{"formula": "antiferrodistortive SrTiO₃", "case": "nearest-neighbor V_Ti–Hᵢ pair, charge state -3", "xc": "r2SCAN meta-GGA", "Bader partial charge q on one oxygen atom lying 1.5 Å from the defect center [e]": -1.43, "Bader partial charge q on one oxygen atom lying 2.0 Å from the defect center [e]": -1.23, "Bader partial charge q on one oxygen atom lying 2.1 Å from the defect center [e]": -1.23, "mean Bader charge on 2 O atoms at 2.2 Å from the defect centre [e]": -1.23, "Bader partial charge q on one oxygen atom lying 2.6 Å from the defect center [e]": -1.22, "mean Bader charge on 2 Sr atoms at 3.0 Å from the defect centre [e]": 1.62}